Computed values

Crystal, Symmetry, System, Method, Remark, Result
La2Pd2Pt2AgGa3, I212121, -, HSE06, doubtful: it includes the strain energy of another functional's geometry, mixing enthalpy with respect to P-4m2 La2Pd4AgGa3 and P-4m2 La2Pt4AgGa3 -4.333 meV/atom
Au3Sn4, C2/m, -, SevenNet-l3i5 (machine-learned potential), -, incompressibility 64 GPa
Sc2GaAlN4, C2/m, "neutral Al antisite on the Sc site (Al_{Sc}), 32-atom cell, from the pure elements", BLYP, doubtful: it includes the strain energy of another functional's geometry, formation energy E_f 1.20 eV
Ir4Cu3O12, Im-3, "substitutional Mn on the Ir site (Mn_{Ir}), 1 in 8", r²SCAN, -, cell length a 7.332 Å; average of the 6 shortest interatomic distances from the doping site 1.922 Å; change in cell volume per atom -1.154 %